When intermetallic Sc6Ir5 (#71) is calculated with r2SCAN, the ΔH_f is -1.06 eV per atom.
When substitutional Sb on the Sn site in magnesium thallium tin sulfide MgTl2SnS4 (#121) (1 in 4) is calculated with LDA (remark: doubtful: the moment doesn't fit the electron count, so bands are partly filled on this k-mesh), the computed widest band gap in the vicinity of the Fermi level is 0.485 eV and the computed energy separation between the highest filled and lowest empty states is 0.000 eV.
We ran LDA on a film with its surfaces parallel to the (100) planes of barium copper germanide BaCuGe3 (about 9 Å thick (on the ordered crystal's own axes), with Au for the outermost Cu) (remark: doubtful) and found that its N(E) within ~0.2 eV of E_F is 0.285 states/eV per atom.
When GaAl3As2Sb2 (#8) is calculated with PET-OMat-S (machine-learned potential), the Voigt–Reuss–Hill shear modulus is 32.90 GPa, the VRH-averaged elastic modulus E is 82.49 GPa, the ν_VRH is 0.254, the H_V (empirical estimate) is 4.968 GPa, the polycrystalline longitudinal sound velocity is 4.859 km/s and the polycrystalline transverse sound velocity is 2.792 km/s.
We ran AM05+U on a neutral missing Mo atom in lithium yttrium molybdenum oxide LiYMo3O8 (#156) (26-atom cell) and found that its computed widest band gap in the vicinity of the Fermi level is 1.040 eV and its computed energy separation between the highest filled and lowest empty states is 1.040 eV.
When substitutional Ag on the Pd site in intermetallic ScPdAuCu (#119) (1 in 8) is calculated with optPBE-vdW (remark: doubtful: it includes the strain energy of another functional's geometry), the substitution energy is 1.16 eV.
We ran HISS on a (11-20)-oriented surface of intermetallic YNi4Ga2Al (#166) (10.0 Å film) and found that its computed band-gap energy is 0.00 eV.
We ran MS0 on substitutional As on the P site (site 1 of 2) in BaGe7P12 (#148) (1 in 24) (remark: doubtful: it includes the strain energy of another functional's geometry) and found that its substitution energy is 0.11 eV.
We ran LDA on substitutional Pb on the Ti site in TiO2-II (1 in 8) (remark: doubtful: it includes the strain energy of another functional's geometry) and found that its substitution energy is 7.29 eV.
We ran HSE06 on a film with its surfaces parallel to the (001) planes of iridium nickel germanide Ir2NiGe4 (about 11 Å thick (on the ordered crystal's own axes), with Co for the outermost Ir) and found that its vacuum work function is 4.67 eV.
When a neutral Nb vacancy (14-fold site) in Nb3In (P4/mmm) (32-atom cell, Nb-rich) is calculated with r2SCAN+D3(BJ), the E_form is 3.17 eV.
When a (11-20)-oriented surface of zinc hafnium nitride ZnHfN2 (#166) (5.0 Å film) is calculated with vdW-DF3-opt1, the electron affinity is 3.15 eV.
When intermetallic Rh8Cu (#139) is calculated with optB86b-vdW, the N(E) within ~0.2 eV of E_F is 1.702 states/eV per atom.
When substitutional Se on the Cl site (site 2 of 2) in sodium calcium lead chloride Na2CaPbCl6 (#146) (1 in 18) is calculated with r2SCAN, the total spin magnetic moment of the cell is 1 Bohr magnetons and the maximum spin magnetic moment on a single atom is 0.718 Bohr magnetons.
We ran LDA on the (110) surface of Sc5ZrIn4 (P4/mmm) (4.6 Å film) and found that its vacuum work function is 3.37 eV.
We ran rMS-RPBEl on substitutional Te on the S site in ZrPS (#12) (1 in 10) and found that its N(E) within ~0.4 eV of E_F is 0.193 states/eV per atom.